low-density a-InGaZnO₄ model with ρ = 4.75 g·cm⁻³, Ga atom (bonded to 4 O; to 5 O without the defect; 2.03 Å from the defect) at an O vacancy (charge 0; the missing O was bonded to 3 In and 1 Ga; nearest metals In at 2.0 Å, Ga at 2.0 Å, In at 2.2 Å, In at 2.5 Å and Zn at 3.5 Å) | r²SCAN (remark: not checked against measurements; a learned potential made the glass; with the core hole its sign may differ) | initial-state gallium 1s core-electron binding energy minus its mean value in the film without defects: -0.15 eV | Ga 1s binding energy shift without final-state effects, relative to the same atom in the absence of the defect: -0.17 eV